| Compound | Case | Functional | Mean d_C-Mo at the adsorbate-surface interface [Å] | Mean d_N-Mo at the adsorbate-surface interface [Å] | Mean Bader charge summed over the atoms of a molecule's largest adsorbed fragment [e] | Dipole moment change per cell with respect to the uninhibited surface (positive end outward = positive) [e Å] |
|---|---|---|---|---|---|---|
| clean molybdenum (110) surface | inhibitor layer of 1,3-dimethylimidazol-2-ylidene (bound by IMe → C5H7N2* + ½ H2), grafting density 0.7 molecules/nm², 1.54 nm² simulation cell | r2SCAN+rVV10 | 2.38 | 2.15 | -1.39 | 0.69 |